{"compound": "Hf₂Zr₃Ga₃", "space_group": "P6₃/mcm", "method": "r²SCAN", "PDOS(EF) of hafnium 5d orbitals per eV per atom of Hf": 1.00, "PDOS(EF) of zirconium 4d orbitals per eV per atom of Zr": 1.14, "PDOS(EF) of gallium 4s orbitals per eV per atom of Ga": 0.007, "PDOS(EF) of gallium 4p orbitals per eV per atom of Ga": 0.14}
{"compound": "La₂Ag₂In₃", "space_group": "C2/m", "method": "r²SCAN", "PDOS(EF) of lanthanum 5d orbitals per eV per atom of La": 1.01, "PDOS(EF) of lanthanum 4f orbitals per eV per atom of La": 0.10, "PDOS(EF) of silver 4d orbitals per eV per atom of Ag": 0.065, "PDOS(EF) of indium 5s orbitals per eV per atom of In": 0.049, "PDOS(EF) of indium 5p orbitals per eV per atom of In": 0.46}
{"compound": "LaRuZn", "space_group": "P2₁/c", "method": "r²SCAN", "PDOS(EF) of lanthanum 5d orbitals per eV per atom of La": 0.43, "PDOS(EF) of lanthanum 4f orbitals per eV per atom of La": 0.056, "PDOS(EF) of ruthenium 4d orbitals per eV per atom of Ru": 0.61, "PDOS(EF) of zinc 3d orbitals per eV per atom of Zn": 0.012}
{"compound": "TmNi2Si2", "space_group": "I4/mmm", "method": "r²SCAN", "PDOS(EF) of thulium 5d orbitals per eV per atom of Tm": 0.65, "PDOS(EF) of nickel 3d orbitals per eV per atom of Ni": 0.72, "PDOS(EF) of silicon 3p orbitals per eV per atom of Si": 0.32}
{"compound": "Ca₈Zn₂Al", "space_group": "Immm", "method": "r²SCAN", "PDOS(EF) of calcium 3d orbitals per eV per atom of Ca": 0.60, "PDOS(EF) of zinc 3d orbitals per eV per atom of Zn": 0.005, "PDOS(EF) of aluminum 3p orbitals per eV per atom of Al": 0.63}
{"compound": "shandite-type Ni₃Sn₂S₂", "method": "r²SCAN", "PDOS(EF) of nickel 3d orbitals per eV per atom of Ni": 0.50, "PDOS(EF) of tin 5s orbitals per eV per atom of Sn": 0.16, "PDOS(EF) of tin 5p orbitals per eV per atom of Sn": 0.15, "PDOS(EF) of sulfur 3p orbitals per eV per atom of S": 0.27}
{"compound": "Pa₃Hg", "space_group": "P4/mmm", "method": "r²SCAN", "PDOS(EF) of protactinium 6d orbitals per eV per atom of Pa": 0.57, "PDOS(EF) of protactinium 5f orbitals per eV per atom of Pa": 1.48, "PDOS(EF) of mercury 5d orbitals per eV per atom of Hg": 0.052}
{"compound": "Zr₃AuO", "space_group": "Cmcm", "method": "r²SCAN", "PDOS(EF) of zirconium 4d orbitals per eV per atom of Zr": 0.86, "PDOS(EF) of gold 5d orbitals per eV per atom of Au": 0.16, "PDOS(EF) of oxygen 2p orbitals per eV per atom of O": 0.036}